Simulation summary

Compound  Case  Functional  Remark  Distance from the C atom to its nearest neighbour, Ru (charge +3) [Å]
B20 RuSi  C interstitial defect  HSE06  this charge state isn't settled  1.98